First-principles data

formula & case & method & remark & integrated s spin density within the atom's PAW sphere [electrons] & l = 1 projected spin population in the atom's PAW augmentation sphere [electrons] & local d spin magnetization in the PAW sphere [electrons] \\
\hline
non-crystalline InGaZnO4 formed by cooling at 270 kelvin per picosecond & Zn atom (neighbours O at 1.95, 1.96 and 2.07 Å; nearest metal Ga at 2.96 Å; 2.04 Å from the defect) with the most spin in its sphere at an O vacancy (charge +1; the missing O was bonded to 1 In and 2 Zn; nearest metals Zn at 1.9 Å, Zn at 2.0 Å, In at 2.7 Å, Ga at 3.6 Å and Zn at 3.6 Å) & HSE06 on r2SCAN geometries & a learned potential made the glass; this form is never the stable one in HSE06 & 0.067 & 0.046 & 0.003 \\